According to r2SCAN+rVV10, tetragonal LaNi2Si2 in P4/nmm has a D(E) averaged from about 0.4 eV below to about 0.4 eV above EF of 0.598 states/eV per atom.
According to HSEsol, Heusler AlNbRu2 has a D(E) averaged from about 0.4 eV below to about 0.4 eV above EF of 0.030 states/eV per atom.
At the r2SCAN+D3(BJ) level, a neutral Sn vacancy defect (site 2 of 3) in tetragonal Sn3Sr2Zn5 in P4mm (30-site supercell) shows a D(E) averaged from about 0.4 eV below to about 0.4 eV above EF of 0.305 states/eV per atom.
According to DFT-r2SCAN, orthorhombic Bi2Hf5In2Zr3 in Imm2 has a D(E) averaged from about 0.4 eV below to about 0.4 eV above EF of 0.651 states/eV per atom and a mixing energy relative to Hf4InBi and Zr4InBi in the Cmmm structure of 1.435 meV per atom.
At the DFT-PBEsol level, the neutral H interstitial in monoclinic O4WY in C2/c (24-site supercell) shows a D(E) averaged from about 0.4 eV below to about 0.4 eV above EF of 0.327 states/eV per atom.
According to DFT-PBEsol, Co on the Mn site in cubic MnRu2Sb in Fm-3m (1 of 8 replaced) has a D(E) averaged from about 0.4 eV below to about 0.4 eV above EF of 0.650 states/eV per atom, a near-EF spin polarization of 63.66 %, a net spin magnetic moment per cell of 30.24 μB and a maximum site-projected spin moment of 3.483 μB.
According to DFT-r2SCAN, orthorhombic CrMo2W6 in Immm has a D(E) averaged from about 0.4 eV below to about 0.4 eV above EF of 0.502 states/eV per atom and a mixing energy relative to Mo8Cr and W8Cr in the I4/mmm structure of -2.935 meV per atom.
According to HSE12s, Ir on the Au site (next to 10 Au and 2 Sn) in rhombohedral Au5Sn in R32 (1 of 20 replaced) (remark: doubtful) has a D(E) averaged from about 0.4 eV below to about 0.4 eV above EF of 0.293 states/eV per atom.
At the HSE12s level, hexagonal Ag12Al5Ga in P-62m shows a D(E) averaged from about 0.4 eV below to about 0.4 eV above EF of 0.246 states/eV per atom.
At the DFT-PBEsol level, a neutral Zn vacancy in Fe3ZnC in Pm-3m (35-atom cell) shows a D(E) averaged from about 0.4 eV below to about 0.4 eV above EF of 0.850 states/eV per atom, a near-EF spin polarization of -52.34 % and a maximum site-projected spin moment of 1.502 μB.
According to DFT-r2SCAN, Hf on the Pt site in hexagonal BPt2 in P6_3/mmc (2.78% Hf doping) has a D(E) averaged from about 0.4 eV below to about 0.4 eV above EF of 0.432 states/eV per atom.
According to DFT-PBEsol, a neutral Ru antisite on the Ga site (5-fold site) in tetragonal Ga2LaNiRu in P4/nmm (30-site supercell) has a D(E) averaged from about 0.4 eV below to about 0.4 eV above EF of 0.754 states/eV per atom.
At the DFT-r2SCAN level, Sb on the Pd site in C11b PdTi2 (1 of 9 replaced) shows a D(E) averaged from about 0.4 eV below to about 0.4 eV above EF of 0.777 states/eV per atom.
At the DFT-r2SCAN level, Mg on the Al site (6-fold site) in delta-Al3Pd2 (1 of 27 replaced) shows a D(E) averaged from about 0.4 eV below to about 0.4 eV above EF of 0.228 states/eV per atom.
According to HISS, Ni on the Si site (10-fold site) in orthorhombic Ir3RuSi2 in Pmc2_1 (6.25% Ni doping) has a D(E) averaged from about 0.4 eV below to about 0.4 eV above EF of 0.323 states/eV per atom.
According to DFT-PBEsol, a neutral Ba antisite on the Na site (8-fold site) in cubic Ba6NNa16 in Im-3m (46-site supercell) has a D(E) averaged from about 0.4 eV below to about 0.4 eV above EF of 0.826 states/eV per atom.
According to r2SCAN+SOC, tetragonal Hf2Pd9Sn in P4/mmm has a D(E) averaged from about 0.4 eV below to about 0.4 eV above EF of 0.162 states/eV per atom.
According to DFT-HSE06, Au on the Nb site (11-fold site) in orthorhombic Nb5Si3 in Fmmm (1 of 20 replaced) has a D(E) averaged from about 0.4 eV below to about 0.4 eV above EF of 0.313 states/eV per atom.
According to DFT-PBEsol, orthorhombic Au3Ba4Pd in Pmm2 has a D(E) averaged from about 0.4 eV below to about 0.4 eV above EF of 0.642 states/eV per atom.
According to TASK, Ti on the Ca site in rhombohedral BaCa2Mg9 in R-3m (25% Ti doping) has a D(E) averaged from about 0.4 eV below to about 0.4 eV above EF of 0.521 states/eV per atom, a near-EF spin polarization of 6.03 %, a net spin magnetic moment per cell of 3.742 μB and a maximum site-projected spin moment of 1.892 μB.
At the DFT-PBEsol level, tetragonal Bi2La2O2TiZn in P-4m2 shows a D(E) averaged from about 0.4 eV below to about 0.4 eV above EF of 0.602 states/eV per atom.
At the rVV10 level, monoclinic NbS4Te4W3 in Pm shows a D(E) averaged from about 0.4 eV below to about 0.4 eV above EF of 0.437 states/eV per atom.
According to DFT-r2SCAN, a neutral Ba vacancy in BaCuSnSb in P21/m (32-atom cell) has a D(E) averaged from about 0.4 eV below to about 0.4 eV above EF of 0.384 states/eV per atom.
According to r2SCAN+D3(BJ)+SOC, Cu on the Ag site (5-fold site) in tetragonal Ag3Al4Ba2Ga in P-4m2 (6.67% Cu doping) has a D(E) averaged from about 0.4 eV below to about 0.4 eV above EF of 0.525 states/eV per atom.